Calculated properties

| Formula | Space group | Case | Method | Result |
|---|---|---|---|---|
| tetragonal intermetallic Ta2RuAl | No. 139 | constrained to the Ta2RuCu lattice | r²SCAN | (ρλ)_ab 8.489 10⁻¹⁶ Ω m²; ρλ figure of merit for c-axis transport 4.993 10⁻¹⁶ Ω m² |
| NaCl-type rubidium hydride | - | - | PBE | ν_VRH 0.201; aggregate compressional wave velocity VP 2.972 km/s; transverse elastic wave velocity in the polycrystal 1.818 km/s; Debye characteristic temperature from elastic data 197.6 K |